Simulation summary

Task: estimate the DFT-HSE06 result for Ca4GdO(BO3)3 [Cm].
Answer: calculated least direct gap 6.18 eV

Q: What does DFT-HSE06 give for K4BaV6O18 [R3c]?
A: The calculated least direct gap is 4.63 eV and the calculated band gap with spin-orbit coupling is 4.62 eV.

Task: estimate the DFT-HSE06 result for C22H28MnN6O10S2 [P-1].
Answer: calculated least direct gap 2.71 eV

Q: What does DFT-HSE06 give for Ac(SeO4)Cl [C2/m]?
A: The calculated least direct gap is 4.94 eV, the calculated band gap with spin-orbit coupling is 4.93 eV and the calculated least direct gap with spin-orbit coupling is 4.93 eV.

Q: What does DFT-r2SCAN give for SrZn(AsO4)(OH) [P2_12_12_1]?
A: The calculated least direct gap is 3.52 eV.

Q: What does DFT-HSE06 give for CsRbAu4P2 [I-4m2]?
A: The calculated least direct gap is 1.44 eV, the calculated band gap with spin-orbit coupling is 1.28 eV and the calculated least direct gap with spin-orbit coupling is 1.28 eV.

Q: What does r2SCAN+rVV10 give for Y3Ag3HfTe8 [R-3m]?
A: The calculated least direct gap is 0.86 eV and the calculated band gap with spin-orbit coupling is 0.46 eV.

Task: estimate the DFT-HSE06 result for PbMgFe2O6 [R3].
Answer: calculated least direct gap 2.70 eV and calculated band gap with spin-orbit coupling 2.48 eV

Task: estimate the DFT-HSE06 result for Sr2Sb [P4/nmm].
Answer: calculated least direct gap 0.69 eV

Q: What does DFT-HSE06 give for Ga4V2O9 [P-3c1]?
A: The calculated least direct gap is 2.50 eV.

Task: estimate the DFT-HSE06 result for CsGeBrF2 [P21/m].
Answer: calculated least direct gap 4.62 eV and calculated band gap with spin-orbit coupling 4.58 eV

Task: estimate the DFT-HSE06 result for CaZrTi2O7 [C2].
Answer: calculated least direct gap 5.56 eV and calculated band gap with spin-orbit coupling 5.41 eV